Simulation summary

| compound | functional | remark | result |
|---|---|---|---|
| SnSe (010) [Cmcm] with an orthorhombic RuAs2 (101) overlayer | r2SCAN+rVV10 with HSE06 band edges | - | E_v(film) - E_v(substrate) -0.20 eV; E_c(film) - E_c(substrate) 0.30 eV |
| LaB6 on O-terminated diamond(111) | DFT (r2SCAN) | - | specific interface energy γ_i -6.52 J/m² |
| rhombohedral RbHoS2 (10-14) with a rhombohedral TlSbTe2 (01-12) overlayer | r2SCAN+rVV10 with HSE06 band edges | 4f levels left out | E_v(film) - E_v(substrate) 1.06 eV |
| crystalline IrTa on top of amorphous HfO2, interfacial oxygen 4.5 nm⁻² | r2SCAN with HSE06 band edges | a learned potential made the glass; doubtful | Schottky barrier height for holes 3.421 eV |